HSE06+SOC gives the AlSb/ZnCdTe (93.75% Zn) interface, (110) orientation, at the in-plane lattice constant of AlSb a valence band offset of AlSb with respect to Zn0.9375Cd0.0625Te of 0.384 eV, a calculated band gap E_g of AlSb of 1.543 eV and a calculated band gap E_g of Zn0.9375Cd0.0625Te of 1.820 eV.
HSE06+SOC predicts that ZnTe/AlAs0.1875Sb0.8125 on GaSb(110) has a valence band offset of ZnTe with respect to AlAs0.1875Sb0.8125 of -0.334 eV, a calculated band gap E_g of ZnTe of 1.953 eV and a calculated band gap E_g of AlAs0.1875Sb0.8125 of 1.489 eV.
HSE06+SOC gives the AlGaN (50% Al)/GaN interface, (0001) orientation, at the in-plane lattice constant of Al0.3125Ga0.6875N (remark: this method failed a lab check: barrier for holes) a valence band offset of Al0.5Ga0.5N with respect to GaN of -0.411 eV.
a dielectric-dependent hybrid+SOC predicts that the β-(Al0.75In0.25)2O3/β-Al1.5In0.25Ga0.25O3 interface, (001) orientation, at the in-plane lattice constant of β-Ga2O3 (remark: this method failed a lab check: barrier for holes) has a valence band offset of β-(Al0.75In0.25)2O3 with respect to β-Al1.5In0.25Ga0.25O3 of 0.057 eV.